Calculated properties

## orthorhombic silver potassium carbonate [Pcca]
DFT-r2SCAN results
ΔE_f: -1.4 eV/atom

## tetragonal FeCoNi8 [P4/m]
DFT-r2SCAN results
polycrystalline Poisson's ratio ν (Hill average): 0.300
v_L (polycrystal): 6.181 km/s
shear sound speed (polycrystalline): 3.302 km/s
elastic-constant Debye temperature T_D: 499.0 K

## TaNiGe [Pnma], (100) surface, 12.4 Å film
DFT-HSE06 results
remark: doubtful: it includes the strain energy of another functional's geometry
γ_surf: 3.0 J/m^2

## trigonal MoSi7C8 [P3m1], B at the C position (BC) (site 2 of 8), doped with 12.5% boron
DFT-PBEsol results
near-Fermi-level density of states (DOS, window half-width ≈ 0.4 eV): 0.165 states/eV per atom

## Ca10PbSb5 [C2/m], close pair
DFT-HSE06 results
remark: doubtful: it includes the strain energy of another functional's geometry
pair interaction energy (negative = attractive): -0.130 eV

## (111)-oriented cubic PuRh3 surface [Pm-3m], 9.1 Å slab
HISS results
near-Fermi-level density of states (DOS, window half-width ≈ 0.2 eV): 0.992 states/eV per atom

## tetragonal barium aluminum sulfide [P4/nbm]
DFT-PBEsol results
elastic-constant Debye temperature T_D: 290.5 K

## Cr3Si-type Mo3Al, Pb at the Al position (PbAl), 1 of 8 replaced
DFT-HSE06 results
remark: doubtful: it includes the strain energy of another functional's geometry
substitution energy E_sub: 2.8 eV

## tetragonal CaPd2In7 [I4/mmm]
r²SCAN+SOC results
near-Fermi-level density of states (DOS, window half-width ≈ 0.2 eV): 0.339 states/eV per atom

## M-yttrium orthotantalate [C2/c], Cu at the Ta position (CuTa), doped with 25% copper
PBEsol+SOC results
total magnetic moment per cell: 1.998 μ_B
highest spin moment of any atom: 0.525 μ_B
maximum absolute local orbital moment: 0.028 μ_B

## Rh2P2SeS [P21]
mBJ results
strong-absorption onset (α = 10 μm⁻¹): 2.113 eV
power reflection coefficient at 589 nm: 47.65 %
589 nm refractive index: 5.422
k (589 nm): 0.432
193 nm refractive index: 1.700
k (193 nm): 2.238

## (010)-oriented monoclinic LiAg3Ru2O6 surface [C2/m], 8.9 Å slab
DFT-PBEsol results
near-Fermi-level density of states (DOS, window half-width ≈ 0.2 eV): 0.457 states/eV per atom
DOS spin polarization near E_F: -8.00 %
highest spin moment of any atom: 0.853 μ_B